Computed values

## P63/mmc Nb2AlC(0001) on P63mc AlN(0001)A
r²SCAN+rVV10 results
minimum distance across the interface d_min: 2.07 Å
interface dipole: -0.270 eV

## Fm-3m NiSi2(110) on Fm-3m NaCl(100)
r²SCAN+rVV10 results
minimum distance across the interface d_min: 2.86 Å
interface dipole: 0.448 eV